Simulation summary

| Formula | Symmetry | Case | Theory | Remark | Result |
|---|---|---|---|---|---|
| Ti4FeIr | P4/mmm | - | r2SCAN+SOC | - | orbital moments (spins along c, Fe) 0.017 μB; orbital moments (spins along a, Fe) 0.014 μB |
| AgIn6Ga3 | P21/c | - | r2SCAN meta-GGA | - | energy above hull 59 meV/atom |
| Fe2Ni9Zn | P4/mmm | - | r2SCAN+SOC | - | orbital moments (spins along c, Fe) 0.051 μB; orbital moments (spins along a, Fe) 0.049 μB |
| rhombohedral LaAlO3 | R-3c | Si on Al's site next to interstitial H | HSE06 hybrid DFT | Si_Al–H_i(+2) is lower with its parts further apart | transition level above valence band (+2/0) 4.06 eV; transition level below conduction band (+2/0) 1.41 eV |
| NASICON-type TlTi2(PO4)3 | - | at 300 kelvin | r2SCAN meta-GGA | - | lattice thermal conductivity within one 100 nm grain (c) 2.4 W/(m K) |
| Sr2CeInS5 | Cmc21 | - | r2SCAN+rVV10 shifted to the HSE06 gap | - | calculated onset above band gap 0.61 eV; onset of direct absorption at 10 per μm 5.16 eV; direct absorption at 589 nm 0.00 per μm; efficiency of an ideal solar cell 0.5 μm thick by direct absorption 3.6 % |
| La2ScGe2 | P4/mbm | - | r2SCAN meta-GGA | - | Curie temperature 46 K; mean field temperature 56 K; Curie Weiss temperature 56 K |
| V4AuAl3 | Immm | Au-197 Moessbauer spectrometry | r2SCAN meta-GGA | - | quadrupole splitting (Au) 2.21 mm/s; field gradient Vzz (Au) 20.9 ×10²¹ V/m²; field gradient's asymmetry (Au) 0.05 |
| KHg2GaBr4 | Fddd | - | r2SCAN+rVV10 | - | quadrupole coupling size (Hg) 27.6 MHz; highest NQR line (Hg) 14.0 MHz |
| CaScNi10 | Pmmm | - | r2SCAN+SOC | - | magnetic anisotropy constant 0.68 MJ/m³; magnetic anisotropy energy 0.066 meV per magnetic atom; magnetic anisotropy field 5.4 T; magnetic hardness parameter 2.91; bound on the energy product 20 kJ/m³ |
| Mg3Ir2PdIn3 | P-62m | - | r2SCAN meta-GGA | - | quadrupole coupling size (Ir) 66.3 MHz; highest NQR line (Ir) 33.1 MHz |
| KPbFeOF6 | P21/m | - | r2SCAN+U shifted to the HSE06 gap | - | refractive index at long wavelengths 1.57; electronic permittivity 2.48; refractive index at 589 nm 1.60; birefringence at long wavelengths 0.049; birefringence at 589 nm 0.052; Abbe number 36 |
| Ca4SiN4 | P21/c | - | r2SCAN+SOC | The holes are so heavy that they may hop rather than move in bands, which the calculation assumes | undoped carriers of each sign (900 K) 2.7e+15 per cm³ |
| zinc-blende ZnTe | - | hafnium-for-zinc substitution (HfZn), under the most favorable growth conditions for the defect | r2SCAN+rVV10 with HSE06 band edges | - | formation energy with Fermi level at valence band top (charge -4) 12.60 eV |
| Co4Ni4Pt5 | I4/m | - | r2SCAN+SOC | - | magnetic anisotropy constant 0.51 MJ/m³; magnetic anisotropy energy 0.065 meV per magnetic atom; magnetic anisotropy field 1.4 T; magnetic hardness parameter 0.85; bound on the energy product 173 kJ/m³ |
| CaAuGa3 | I4mm | - | r2SCAN meta-GGA | - | quadrupole coupling size (Au) 233 MHz; highest NQR line (Au) 117 MHz |
| CoGe4 | I4/mmm | - | r2SCAN meta-GGA | - | universal anisotropy index 0.44 |
| Sr8AgSn2 | C2/m | - | r2SCAN meta-GGA | - | mean Bader charge (Sr) 1.02 e; mean Bader charge (Ag) -2.87 e; mean Bader charge (Sn) -2.66 e |
| Hf7AuC5 | Cmcm | Au-197 Moessbauer spectrometry | r2SCAN meta-GGA | - | quadrupole splitting (Au) 3.78 mm/s; field gradient Vzz (Au) 33.4 ×10²¹ V/m²; field gradient's asymmetry (Au) 0.64 |
| YIrGe2 | Immm | electron transport | HSE06+SOC | - | Seebeck coefficient at 300 K (doping 1e+21 per cm³) -5 μV/K |
| tetragonal AgAlSe2(101)/chalcopyrite MgGeAs2(101) heterojunction, fit 2 | - | - | HSE06 hybrid DFT | this method missed its lab check | conduction offset (film less substrate) -0.01 eV |
| MgRhAuZn | Pmmm | - | r2SCAN meta-GGA | - | field gradient Vzz (Au) 30.4 ×10²¹ V/m²; field gradient's asymmetry (Au) 0.10; quadrupole coupling size (Au) 402 MHz; highest NQR line (Au) 201 MHz |
| BaAlNbO5 | C2/c | - | r2SCAN with HSE06 band edges | only lower bounds | p type limit above valence band 2.24 eV; n type limit below conduction band 0.27 eV |
| Lu3AlO6 | R-3 | - | GW (G0W0@r2SCAN) | - | calculated least direct gap 7.07 eV; calculated band gap with spin-orbit coupling 6.76 eV; calculated least direct gap with spin-orbit coupling 6.88 eV |
| bixbyite In2O3 | Ia-3 | interstitial P, in the growth that favours it most | r2SCAN with HSE06 band edges | - | formation energy with Fermi level in mid gap -1.20 eV |
| Ti3Mn5B2 | P4/mbm | - | r2SCAN meta-GGA | - | energy above hull 77 meV/atom |
| CsAuTe | Pmma | Au-197 Moessbauer spectrometry | r2SCAN+rVV10 | - | quadrupole splitting (Au) -4.81 mm/s; field gradient Vzz (Au) -44.7 ×10²¹ V/m²; field gradient's asymmetry (Au) 0.31 |
| LaNb on amorphous SiO2 | - | - | r2SCAN meta-GGA | a learned potential made the glass | unrelaxed work of separation 1.861 J/m² |
| SrIr3Cu2 | P6/mmm | - | r2SCAN meta-GGA | - | quadrupole coupling size (Ir) 414 MHz; highest NQR line (Ir) 209 MHz |
| YbAuIn2 | Cmcm | 197Au Mössbauer spectrum | r2SCAN meta-GGA | - | quadrupole splitting (Au) 0.72 mm/s; field gradient Vzz (Au) 6.68 ×10²¹ V/m²; field gradient's asymmetry (Au) 0.35 |
| Bi12SnO20 | I23 | oxygen self-interstitial (O_i), under the most favorable growth conditions for the defect | r2SCAN with HSE06 band edges | further charges may be stable | formation energy with Fermi level at valence band top (charge +2) -0.02 eV |
| RaSrMn2O6 | P63/mmc | - | r2SCAN meta-GGA | - | Curie Weiss temperature -321 K |